DFT results

Within DD-PBE0 on HSE06 geometries, substitutional S on the N site paired with an Al vacancy (S_N–V_Al) in wurtzite AlN (charge +1, spin 3/2, about Cs symmetry, nucleus: Al with 4 N at 1.87 to 1.88 Å, 1.88 Å from the atom with the most spin, mean of 2 alike) (remark: the ground state is unsure; the isotropic part lacks core polarization) is found to have an isotropic ²⁷Al HFCC of -9.02 MHz and a ²⁷Al anisotropic hyperfine constant b (A∥ = a + 2b) of 0.45 MHz.
Within PBEsol on HSE06 geometries, Hf on Al's site next to a vacancy of Al in α-Al2O3 in R-3c (charge -1, spin 1/2, about C1 symmetry, nucleus: Al with 6 O at 1.83 to 1.96 Å, 1.87 Å from the atom with the most spin) (remark: the isotropic part lacks core polarization) is found to have an isotropic ²⁷Al HFCC of -18.8 MHz and a ²⁷Al anisotropic hyperfine constant b (A∥ = a + 2b) of 0.88 MHz.